DFT results

- HfSc3N4 [Pm-3m]: PBE (remark: without LO-TO splitting) ω_max(Γ) 525 1/cm
- InGaSTe [Pm], +2.4% biaxial strain in the (001) plane, other dimensions held: PBE average nearest-neighbour interatomic distance 2.572 Å, shortest Ga–neighbor distance in the first coordination shell 2.397 Å, longest center-to-vertex distance in the Ga coordination polyhedron 2.713 Å